Simulation summary

Task: estimate the PBE result for SnCd$_2$F$_6$ (I4/mmm, #139).
Answer: lattice constant a 3.951 Å, lattice constant c 17.02 Å, ρ 5.719 g cm⁻³ and nearest-neighbor distance averaged over all atoms 2.410 Å

Task: estimate the PBE result for ZnSn$_2$GeO$_4$ (Cm, #8) ((100) biaxial strain, ε = +1.2%).
Answer: lattice constant a 5.486 Å, b-axis lattice constant 5.524 Å, lattice constant c 9.541 Å, ρ 5.222 g cm⁻³, nearest-neighbor distance averaged over all atoms 2.059 Å and shortest center-to-vertex distance in the Zn coordination polyhedron 2.068 Å

Q: What does PBE give for FeNiSi$_4$ (P4/mmm, #123)?
A: The lattice constant a is 3.812 Å and the lattice constant c is 5.385 Å.

Task: estimate the PBE result for YScGa$_4$N$_6$ (Cm, #8) ((001) biaxial strain, ε = +2.4%).
Answer: lattice constant a 6.001 Å, b-axis lattice constant 10.42 Å, lattice constant c 5.152 Å, ρ 5.121 g cm⁻³, nearest-neighbor distance averaged over all atoms 2.022 Å and shortest center-to-vertex distance in the Y coordination polyhedron 2.271 Å

Task: estimate the PBEsol result for Ga$_6$As$_3$PSb$_2$ (P1, #1) ((001) biaxial strain, ε = +1.5%).
Answer: lattice constant a 7.172 Å, b-axis lattice constant 7.172 Å, lattice constant c 7.037 Å, ρ 5.168 g cm⁻³, nearest-neighbor distance averaged over all atoms 2.463 Å and shortest center-to-vertex distance in the As coordination polyhedron 2.464 Å

Q: What does PBE give for hexagonal WC (P-6m2)?
A: The lattice constant a is 2.924 Å, the lattice constant c is 2.851 Å, the ρ is 15.41 g cm⁻³ and the nearest-neighbor distance averaged over all atoms is 2.209 Å.
As measured, it has a = 2.91, c = 2.84 Å (hexagonal) and a density of 15.7 g/cm³ (α, hexagonal, 293 K).

Q: What does rVV10 give for SnSi$_3$C$_2$Ge$_2$ (P3m1, #156)?
A: The lattice constant a is 3.200 Å, the lattice constant c is 15.06 Å, the ρ is 4.627 g cm⁻³ and the nearest-neighbor distance averaged over all atoms is 2.165 Å.

Task: estimate the PBE result for Cs$_4$BiTaCl$_{12}$ (R$\bar{3}$m, #166) ((0001) biaxial strain, ε = -1%).
Answer: lattice constant a 7.694 Å, lattice constant c 38.94 Å, ρ 3.361 g cm⁻³, nearest-neighbor distance averaged over all atoms 2.770 Å, shortest center-to-vertex distance in the Ta coordination polyhedron 2.375 Å and longest Ta–neighbour distance in the first coordination sphere 2.375 Å

Task: estimate the PBE result for Al$_4$As$_3$Sb (R3m, #160) ((0001) biaxial strain, ε = +2%).
Answer: lattice constant a 4.224 Å, lattice constant c 40.25 Å, ρ 3.640 g cm⁻³, nearest-neighbor distance averaged over all atoms 2.514 Å, shortest center-to-vertex distance in the Sb coordination polyhedron 2.635 Å and longest Sb–neighbour distance in the first coordination sphere 2.686 Å

Task: estimate the PBEsol result for FeCo$_2$Pd (Pmm2, #25).
Answer: lattice constant a 2.588 Å, b-axis lattice constant 4.131 Å, lattice constant c 4.403 Å, ρ 9.879 g cm⁻³ and nearest-neighbor distance averaged over all atoms 2.492 Å

Q: What does PBE give for CsCl-type cobalt aluminide (at p = 1.5 GPa)?
A: The lattice constant a is 2.843 Å, the ρ is 6.207 g cm⁻³, the nearest-neighbor distance averaged over all atoms is 2.462 Å, the shortest center-to-vertex distance in the Co coordination polyhedron is 2.462 Å, the longest Co–neighbour distance in the first coordination sphere is 2.462 Å and the relative change in volume ΔV/V$_0$ is -0.819 %.
When CoAl (CsCl type, Pm-3m) at ambient pressure is measured, a = 2.86 Å. When CoAl (B2, Pm-3m) at ambient pressure is measured, the density is 6.14 g/cm³ (from lattice parameters).

Q: What does PBE give for InGa$_3$Al$_2$N$_6$ (Cm, #8) ((001) biaxial strain, ε = +0.75%)?
A: The lattice constant a is 17.02 Å, the b-axis lattice constant is 3.260 Å, the lattice constant c is 5.262 Å, the ρ is 5.255 g cm⁻³, the nearest-neighbor distance averaged over all atoms is 1.946 Å and the shortest center-to-vertex distance in the In coordination polyhedron is 2.116 Å.